DFT results

Calculations on Ge2TeSe4S2 [Cm] with hybrid DFT (HSE06) (remark: doubtful: it includes the strain energy of another functional's geometry) yield an excess enthalpy over a mechanical mixture of C2/m Ge2TeSe6 and C2/m Ge2TeS6 of 12.10 meV/atom.